Relaxed structures from a DFT study of the gas-phase ligand exchange Hf(N(CH3)2)4 + Al(CH3)2Cl → Hf(N(CH3)2)3Cl + Al(N(CH3)2)(CH3)2

They can include metastable forms and fragments. Learned potentials proposed many of the starting structures.

The products' complex (1 Al, 10 C, 1 Cl, 30 H, 1 Hf and 4 N atoms, singlet), relaxed in ωB97X-D3(BJ):
47
pbc="F F F"
Hf 0.765 0.814 0.116
C 1.979 0.818 -2.682
H 2.226 -0.041 -3.338
H 0.921 1.07 -2.867
H 2.588 1.678 -3.021
N 2.201 0.514 -1.285
C 3.56 0.092 -1.013
H 4.294 0.865 -1.311
H 3.814 -0.841 -1.557
H 3.703 -0.088 0.063
C -1.77 -0.133 -1.674
H -1.406 0.343 -2.603
H -2.299 0.626 -1.086
H -2.495 -0.915 -1.968
N -0.659 -0.703 -0.898
C -0.003 -1.743 -1.709
H 0.853 -2.179 -1.178
H 0.371 -1.329 -2.659
H -0.703 -2.564 -1.947
C 0.009 -0.279 3.106
H -0.272 -1.152 3.723
H -0.834 0.424 3.119
H 0.881 0.213 3.565
N 0.309 -0.69 1.728
C 1.473 -1.592 1.728
H 1.253 -2.537 2.255
H 1.762 -1.858 0.698
H 2.338 -1.11 2.212
C -1.023 2.948 1.011
H -2.129 2.981 0.967
H -0.748 2.339 1.89
H -0.65 3.97 1.209
N -0.449 2.393 -0.202
C -0.778 3.161 -1.38
H -1.87 3.177 -1.567
H -0.441 4.212 -1.287
H -0.294 2.738 -2.273
Al -1.241 -1.423 0.811
C -2.84 -0.448 1.416
H -3.113 -0.725 2.449
H -2.736 0.65 1.394
H -3.712 -0.695 0.785
C -1.257 -3.388 0.857
H -2.076 -3.796 0.238
H -0.325 -3.863 0.508
H -1.438 -3.75 1.885
Cl 2.259 1.815 1.773

An intermediate (1 Al, 10 C, 1 Cl, 30 H, 1 Hf and 4 N atoms, singlet), relaxed in ωB97X-D3(BJ):
47
pbc="F F F"
Hf 0.034 -0.214 0.57
C 0.523 2.456 2.049
H -0.539 2.242 2.251
H 1.035 2.554 3.028
H 0.581 3.449 1.555
N 1.112 1.409 1.238
C 2.524 1.643 1.024
H 3.083 1.677 1.981
H 2.716 2.604 0.504
H 2.973 0.843 0.416
C -1.523 1.764 -0.918
H -1.104 2.521 -0.233
H -1.986 2.288 -1.771
H -2.33 1.224 -0.395
N -0.483 0.819 -1.36
C 0.614 1.543 -2.015
H 1.421 0.846 -2.28
H 0.272 2.029 -2.948
H 1.024 2.319 -1.349
C 2.593 -1.696 -0.403
H 3.534 -1.712 0.182
H 2.62 -0.803 -1.049
H 2.602 -2.578 -1.073
N 1.424 -1.686 0.448
C 1.291 -2.9 1.232
H 0.383 -2.859 1.856
H 2.158 -3.055 1.905
H 1.202 -3.792 0.583
C -2.627 -0.402 2.377
H -3.15 -0.308 1.414
H -2.979 -1.341 2.849
H -2.954 0.435 3.027
N -1.196 -0.402 2.187
C -0.466 -0.532 3.436
H 0.623 -0.535 3.255
H -0.717 -1.474 3.963
H -0.675 0.306 4.13
Al -1.227 -0.583 -2.466
C 0.211 -1.538 -3.387
H -0.179 -2.471 -3.831
H 1.039 -1.828 -2.72
H 0.642 -0.949 -4.216
C -2.815 0.022 -3.44
H -3.233 -0.798 -4.048
H -2.58 0.845 -4.139
H -3.624 0.375 -2.778
Cl -1.847 -1.758 -0.643

The reactants' complex (1 Al, 10 C, 1 Cl, 30 H, 1 Hf and 4 N atoms, singlet), relaxed in ωB97X-D3(BJ):
47
pbc="F F F"
Hf 0.202 -0.296 0.368
C 1.974 2.045 1.426
H 1.89 2.316 0.363
H 1.631 2.92 2.014
H 3.052 1.908 1.644
N 1.209 0.855 1.735
C 1.368 0.506 3.137
H 0.964 1.294 3.804
H 2.437 0.373 3.397
H 0.852 -0.436 3.366
C -1.022 2.679 -0.064
H -0.147 3.261 0.262
H -1.644 3.328 -0.708
H -1.617 2.415 0.819
N -0.616 1.462 -0.781
C 0.262 1.797 -1.918
H 0.5 0.89 -2.495
H -0.225 2.517 -2.598
H 1.214 2.244 -1.583
C 2.983 -0.514 -0.862
H 3.814 -1.04 -0.351
H 2.951 0.508 -0.46
H 3.246 -0.441 -1.936
N 1.714 -1.194 -0.673
C 1.761 -2.537 -1.216
H 0.818 -3.076 -1.047
H 2.572 -3.133 -0.751
H 1.942 -2.531 -2.309
C -1.681 -0.902 2.622
H -1.638 0.198 2.553
H -2.734 -1.191 2.455
H -1.401 -1.18 3.657
N -0.791 -1.513 1.651
C -0.833 -2.959 1.689
H -0.117 -3.392 0.972
H -1.84 -3.349 1.44
H -0.564 -3.346 2.691
Al -2.107 0.466 -1.519
C -1.358 -1.381 -1.682
H -0.6 -1.506 -2.47
H -2.288 -1.84 -2.072
H -1.112 -2.054 -0.845
C -2.76 1.228 -3.196
H -3.707 0.746 -3.491
H -2.053 1.096 -4.033
H -2.969 2.308 -3.107
Cl -3.533 0.451 0.105
